{"compound": "gaseous AlMeI2", "system": "name: diiodo(methyl)aluminium", "method": "binary-encounter-Bethe (BEB) theory on Hartree-Fock orbitals with an ωB97M-V threshold", "remark": "not checked against measurements", "total electron-impact ionization cross section at 10 eV [Å²]": 0.113, "total electron-impact ionization cross section at 12 eV [Å²]": 1.41, "total electron-impact ionization cross section at 15 eV [Å²]": 4.28, "total electron-impact ionization cross section at 20 eV [Å²]": 8.54, "total electron-impact ionization cross section at 30 eV [Å²]": 13.3, "total electron-impact ionization cross section at 50 eV [Å²]": 16.0}